Calculated properties

DFT-r2SCAN predicts that the Mn_{Fe} defect in tetragonal CoFeScSi2 (I-4m2) (1 in every 5 substituted) has a N(E) within ~0.4 eV of EF of 0.502 states/eV per atom, a spin polarisation in the vicinity of the Fermi level of -8.69 %, a total spin magnetic moment of the cell of 2.915 μ_B and a largest local spin magnetic moment μ_spin of 2.902 μ_B. DFT (LDA) predicts that monoclinic O6Sn2V (C2/m) has a net magnetization of 0.11 μB per atom.